DFT results

compound & symmetry & functional & formation energy [eV per atom] \\
\hline
Hg1 K2 Se4 Zn2 & No. 12 & r2SCAN+rVV10 & -0.91 \\
Ga1 Rh2 Y2 & No. 15 & r²SCAN & -0.92 \\
Br1 Cs3 H2 & No. 164 & r2SCAN+rVV10 & -0.85 \\
Cl12 In5 Ti2 & No. 12 & r2SCAN+U+rVV10 & -1.35 \\